Calculations on SiH₂Cl₂ adsorbed on amorphous SiO₂ with 2.1 OSiMe3 and 2.1 OH per nm² (molecular adsorbate, areal density 0.69 nm⁻²) with r2SCAN+rVV10 (remark: distant slab atoms move, so it may depend on the cell's size; one small patch, and a learned potential made the glass; the surface is metastable, as it has a lower form) yield a substrate deformation energy E_def,sub of 0.05 eV, an adsorbate strain energy (distortion/interaction analysis) of 0.01 eV, an interaction energy of the deformed adsorbate and surface of -0.53 eV, a nonlocal dispersion contribution to the adsorption energy of -0.26 eV, a ΔZPE_ads of 0.02 eV and a highest-frequency harmonic mode of the adsorbate of 2299 1/cm.
With r2SCAN+rVV10, we obtain for Si₂Cl₆ on mono-H-terminated Si(100)-(2×1), both dimer atoms carrying one H each (molecular adsorbate, areal density 0.85 nm⁻²) a substrate deformation energy E_def,sub of 0.01 eV, an adsorbate strain energy (distortion/interaction analysis) of 0.08 eV, an interaction energy of the deformed adsorbate and surface of -0.55 eV and a nonlocal dispersion contribution to the adsorption energy of -0.43 eV.
With r2SCAN+rVV10, we obtain for Ta(NMe2)5 adsorbed on fluorinated α-Al2O3(0001), with 15.3 bridging F per nm² (molecular adsorbate, areal density 0.73 nm⁻²) a substrate deformation energy E_def,sub of 0.00 eV, an adsorbate strain energy (distortion/interaction analysis) of 0.02 eV, an interaction energy of the deformed adsorbate and surface of -0.64 eV and a nonlocal dispersion contribution to the adsorption energy of -0.56 eV.